Simulation summary

| compound | symmetry | system | theory | lowest ω_opt(Γ) (< 0 if imaginary) [cm⁻¹] |
|---|---|---|---|---|
| rocksalt TlCl | - | (110) in-plane biaxial strain of +1% | HSE06 | 54.44 |
| Cu3Pt9Al4 | Amm2 | - | SevenNet-l3i5 (machine-learned potential) | 46.99 |
| C3H5N3O4 | Cc | at 1.5 GPa | PET-MAD-S 1.6+D3(BJ) (machine-learned potential) | 67.77 |
| IrCuS4 | Cmmm | - | PBEsol | -116.4 |